Calculated properties

Ga substituting for Cd (site 1 of 6) in Cd6ZnS2Se5 (space group R3m) (1 in 24) was studied in r2SCAN, where its a equals 4.229 Å, its cell parameter along the c axis equals 72.90 Å, its average nearest-neighbor distance at the 4-coordinate dopant site equals 2.488 Å and its atomic volume change ΔΩ/Ω_0 equals -0.174 %. PbSn₄S₅ (space group I4, no. 79) was studied in r2SCAN, where its a equals 9.262 Å and its cell parameter along the c axis equals 5.915 Å. A Ru_In center (site 2 of 6) in In₆Al₂P₇Sb (space group R3m, no. 160) (1 out of 18) was studied in r2SCAN, where its a equals 4.128 Å, its cell parameter along the c axis equals 81.50 Å, its average nearest-neighbor distance at the 4-coordinate dopant site equals 2.288 Å and its atomic volume change ΔΩ/Ω_0 equals -1.502 %. A Cd_Ag center in B11 TiAg (space group P4/nmm, no. 129) (1 out of 16) was studied in r2SCAN, where its a equals 2.906 Å, its cell parameter along the c axis equals 8.154 Å, its average nearest-neighbor distance at the 12-coordinate dopant site equals 2.940 Å and its atomic volume change ΔΩ/Ω_0 equals 0.490 %. Within PBEsol, a Mn_Ni center (site 4 of 4) in Ru₄IrNi₂ (space group P3m1, no. 156) (6.25% Mn doping) is found to have an a of 2.668 Å, a cell parameter along the c axis of 28.97 Å, an average nearest-neighbor distance at the 12-coordinate dopant site of 2.602 Å and an atomic volume change ΔΩ/Ω_0 of 0.105 %. CaCuW2O8 (space group P-1) was studied in r2SCAN, where its a equals 4.852 Å, its lattice constant b equals 5.949 Å and its cell parameter along the c axis equals 6.128 Å. A N_O center (site 4 of 6) in CdZn₂O₃ (space group Pm, no. 6) (16.7% N doping) was studied in r2SCAN, where its a equals 5.843 Å, its lattice constant b equals 3.260 Å, its cell parameter along the c axis equals 8.258 Å, its average nearest-neighbor distance at the 4-coordinate dopant site equals 2.048 Å and its atomic volume change ΔΩ/Ω_0 equals -0.208 %. A Ge_Si center in Sr₃SiO (space group Imma, no. 74) (1 out of 8) was studied in r2SCAN, where its a equals 7.109 Å, its lattice constant b equals 10.08 Å, its cell parameter along the c axis equals 7.150 Å, its average nearest-neighbor distance at the 12-coordinate dopant site equals 3.577 Å and its atomic volume change ΔΩ/Ω_0 equals 0.075 %. SnSi3C (space group C2/m) was studied in PBEsol, where its a equals 5.642 Å, its lattice constant b equals 3.257 Å and its cell parameter along the c axis equals 18.65 Å. Within r2SCAN, BaLa₄FeCu₄O₁₃ (space group P4/m, no. 83) is found to have an a of 8.594 Å and a cell parameter along the c axis of 3.912 Å. Within r2SCAN, TiNi₃Zn₂ (space group P-3m1, no. 164) is found to have an a of 4.091 Å and a cell parameter along the c axis of 9.982 Å. A Hg_Ga center (5-fold site) in CaPt₄Ga₆ (space group P-6m2, no. 187) (1 out of 18) was studied in r2SCAN, where its a equals 7.383 Å, its cell parameter along the c axis equals 4.006 Å, its average nearest-neighbor distance at the 5-coordinate dopant site equals 2.742 Å and its atomic volume change ΔΩ/Ω_0 equals 1.344 %.